With r2SCAN meta-GGA, we obtain for the (01-11) facet of yttrium copper telluride Y4Cu2Te3 [P-3m1] a surface energy γ of 0.83 J m⁻².
With r2SCAN meta-GGA, we obtain for the (011) facet of cementite-type Fe3B a surface energy γ of 2.60 J m⁻².
Calculations on the (100) facet of silver copper iodide AgCu3I4 [P-43m] with r2SCAN meta-GGA yield a surface energy γ of 0.15 J m⁻².
Calculations on the (001) facet of cadmium titanium oxide CdTiO3 [Pnma] with r2SCAN meta-GGA yield a surface energy γ of 1.07 J m⁻².
With r2SCAN meta-GGA, we obtain for the (0001) facet of aluminum tungsten nitride Al2W3N6 [P63/mcm] a surface energy γ of 2.45 J m⁻².
Calculations on the (011) facet of hafnium zinc silicide HfZnSi [Pnma] with r2SCAN meta-GGA yield a surface energy γ of 1.62 J m⁻².
With r2SCAN meta-GGA, we obtain for the (010) surface of Zn2SiO5 [Imm2] a surface energy γ of 1.00 J m⁻².
With r2SCAN meta-GGA, we obtain for the (111) facet of iron nickel gallium antimonide FeNi12Ga2Sb [I4/mmm] a surface energy γ of 1.79 J m⁻².
Calculations on the (111) facet of Cd30SnSe22S10 [Cm] with r²SCAN+rVV10 (remark: may be polar) yield a surface energy γ of 0.51 J m⁻².
With r2SCAN meta-GGA, we obtain for the (105) facet of V3Re4Al intermetallic [I4/mmm] a surface energy γ of 3.41 J m⁻².
With r2SCAN meta-GGA, we obtain for the (013) facet of VNiPt intermetallic [Imm2] (NM calculation) a surface energy γ of 2.51 J m⁻².
Calculations on the (100) facet of silver zirconium oxide Ag2ZrO3 [C2/m] with r2SCAN meta-GGA yield a surface energy γ of 0.62 J m⁻².
Calculations on the (11-23) surface of MnFe3Si4 [R3] with r2SCAN meta-GGA yield a surface energy γ of 1.97 J m⁻².
Calculations on the (001) facet of Ba2Sc8Ir5Cu3 intermetallic [I4/mmm] with r2SCAN meta-GGA yield a surface energy γ of 0.18 J m⁻².
Calculations on the (0001) surface of Ti3O [P312] with r2SCAN meta-GGA yield a surface energy γ of 1.95 J m⁻².
With r2SCAN meta-GGA, we obtain for the (110) facet of rhodium thorium oxide Rh2Th2O7 [Fd-3m] (remark: may be polar) a surface energy γ of 1.17 J m⁻².
Calculations on the (120) facet of MnAl2GeN4 [Pmn21] with r2SCAN meta-GGA yield a surface energy γ of 2.02 J m⁻².
With r2SCAN meta-GGA, we obtain for the (001) facet of Rh2CuBi6 intermetallic [Cm] a surface energy γ of 0.19 J m⁻².
With r2SCAN meta-GGA, we obtain for the (11-20) facet of CuBe3 intermetallic [R3m] a surface energy γ of 2.35 J m⁻².
With r2SCAN meta-GGA, we obtain for the (112) facet of Rb4SiO4 [I-4] a surface energy γ of 0.29 J m⁻².
With r²SCAN+rVV10, we obtain for the (40-1) facet of Ba3CuAg intermetallic [C2/m] a surface energy γ of 0.45 J m⁻².
Calculations on the (021) surface of ZrTa2C [Cmmm] with r2SCAN meta-GGA yield a surface energy γ of 2.60 J m⁻².
Calculations on the (110) facet of PaHf2O2N3 [Cmcm] with r2SCAN meta-GGA yield a surface energy γ of 1.13 J m⁻².
Calculations on the (01-11) surface of PtOsP8F24 [R3m] with r²SCAN+rVV10 (remark: may be polar) yield a surface energy γ of 0.13 J m⁻².
With r2SCAN meta-GGA, we obtain for the (10-11) facet of tantalum niobium sulfide TaNb4S4 [R3m] a surface energy γ of 1.22 J m⁻².
Calculations on the (11-21) facet of tantalum nitride Ta7N9 [P321] with r2SCAN meta-GGA yield a surface energy γ of 2.10 J m⁻².
Calculations on the (010) surface of WCo2Rh [Cmcm] with r2SCAN meta-GGA yield a surface energy γ of 2.80 J m⁻².
With r2SCAN meta-GGA, we obtain for the (001) facet of magnesium molybdenum selenide MgMo6Se8 [P-1] a surface energy γ of 0.31 J m⁻².
With r2SCAN meta-GGA, we obtain for the (110) facet of Fe2GeAs [P21/c] a surface energy γ of 1.26 J m⁻².
Calculations on the (105) facet of Lu4Pd3 intermetallic [I4/mmm] with r2SCAN meta-GGA yield a surface energy γ of 1.31 J m⁻².
With DFT-LDA, we obtain for the (001) facet of CsGaC9Te2 [Fmmm] a surface energy γ of 0.06 J m⁻².
With r2SCAN meta-GGA, we obtain for the (11-1) facet of titanium tantalum oxide Ti2Ta2O9 [C2/c] a surface energy γ of 1.08 J m⁻².